Simulation summary

DFT (LDA) run on ordered In0.5Ga0.5AlO3 [R3, no. 146], ε_biax = -3.6% in the (0001) plane, all other strains zero finished: calculated band gap = 3.8 eV
DFT-r2SCAN run on MoSe3TaTe, two-dimensional (2D) nanosheet (remark: doubtful) finished: work function = 5.5 eV
WC run on ordered Mg0.4Cd0.6S0.8Te0.2 [I-4m2, no. 119] finished: calculated band gap = 0.8 eV
DFT-r2SCAN run on O6RuSr2Ti [P4/mmm, no. 123], under an applied pressure of 4 GPa (remark: doubtful) finished: net magnetic moment = 0.2 μB/atom